Calculations on a suspended 0.46 nm diameter [0001]-oriented nanowire of rhenium [P63/mmc] (5 atoms/cell) with r2SCAN meta-GGA (remark: not checked against measurements; the relaxation wasn't fully converged; magnetic here, unlike the bulk, perhaps spuriously) yield an excess energy with respect to bulk at 0 K of 3.038 eV per atom and an excess energy normalized by the nominal surface area at 0 K of 3.79 J m-2. With PBEsol on rescaled r²SCAN geometries, we obtain for an unsupported 0.63-nm-thick nanosheet with (110) faces, made of tantalum(IV) carbide [Fm-3m] (4-layer slab) (remark: not checked against measurements) an excess energy with respect to bulk at 0 K of 0.788 eV per atom and an excess energy normalized by the nominal surface area at 0 K of 3.62 J m-2.